Simulation summary

Compound	Symmetry	System	Theory	Remark	Result	experiment
Ti2Co	I4/mcm	at the lattice parameters of Zr2Co	PBEsol	without LO-TO splitting	highest Γ-point phonon frequency 217 cm^-1	-
ordered SrTe0.25Se0.75	P4/mmm	-	SevenNet-l3i5 (machine-learned potential)	-	formation energy per atom -2.0 eV/atom	-
PbGe4O9	C2	-	HSE06+BSE	-	electron–hole binding energy of the lowest direct excitonic state 0.910 eV; E_opt (first bright exciton) 4.507 eV; index of refraction at 589 nm (excitons included) 2.019	PbGe4O9 (otjisumeite): refractive index = 1.943 (single crystal, at 589 nm, greatest principal value)
BaLiBSe3	C2/m	pressurized to 6 GPa	SG4	-	mean atomic volume 21 Å³/atom	-
Heusler ZrPd2Al	-	-	r2SCAN	-	density ρ 8.299 g/cm³; avg. NN distance rNN 2.781 Å; length of lattice vector a 6.423 Å; average of the 8 shortest interatomic distances from the Al site 2.781 Å	a = 6.406 Å (L2_1 Heusler, polycrystal, powder XRD)
Na3Tl2InO6	C2/m	-	r²SCAN+D3(BJ)-ATM	-	formation energy per atom -1.5 eV/atom	-
Mo3Rh2Ni	P-6m2	-	MACE-MPA-0 (machine-learned potential)	-	mean atomic volume 14 Å³/atom	-
Ag3BiSe4	P-43m	-	PBEsol	-	compression modulus 55 GPa	-